Simulation summary

Calculations on hexagonal CoCu in P6₃/mmc with PBEsol yield a magnetic moment of 0.8 μB/atom. Calculations on a (0001) film of Mn₃Sn (ca. 8 Å thick, outermost manganese exchanged for titanium) with r2SCAN yield a magnetic moment of 0.8 μB/atom. Calculations on monoclinic Co₃Fe₂Ni₆Ru in Cm with WC yield a magnetic moment of 1.0 μB/atom. With PW91, we obtain for IrRhPt2O8 in Immm a magnetic moment of 0.0 μB/atom.